Simulation summary

At the r2SCAN level, an ordered alloy with Sn on 1 of 8 In sites in InP (indium phosphide) (F-43m) (neutral In7SnP8 cell of symmetry F-43m, in tension along [111], other stresses relaxed) (remark: on a k-mesh that may miss the band edges) shows a calculated HOMO–LUMO gap under 0% tensile strain (zero if the dopant introduces carriers) of 0.00 eV, a calculated HOMO–LUMO gap under 1% tensile strain (zero if the dopant introduces carriers) of 0.00 eV, a calculated HOMO–LUMO gap under 2.5% tensile strain (zero if the dopant introduces carriers) of 0.00 eV, a calculated HOMO–LUMO gap under 5% tensile strain (zero if the dopant introduces carriers) of 0.00 eV, a calculated HOMO–LUMO gap under 7.5% tensile strain (zero if the dopant introduces carriers) of 0.00 eV and a calculated HOMO–LUMO gap under 10% tensile strain (zero if the dopant introduces carriers) of 0.00 eV.
According to r2SCAN, NaCl (sodium chloride) (Fm-3m) (in tension along [110], other stresses relaxed) (remark: on a k-mesh that may miss the band edges) has a calculated band-gap energy at 0% tensile elongation of 6.02 eV, a calculated band-gap energy at 1% tensile elongation of 5.97 eV, a calculated band-gap energy at 2.5% tensile elongation of 5.89 eV, a calculated band-gap energy at 5% tensile elongation of 5.76 eV, a calculated band-gap energy at 7.5% tensile elongation of 5.62 eV and a calculated band-gap energy at 10% tensile elongation of 5.49 eV.
At the HSE06 on r²SCAN geometries level, SiO2 (P41212) (α-cristobalite structure, in shear on (010) along [100], other stresses relaxed) (remark: past the first instability in r2SCAN; on a coarse k-mesh that may miss the band edges) shows a band-gap energy at the highest point of the r2SCAN stress–strain curve of 5.30 eV.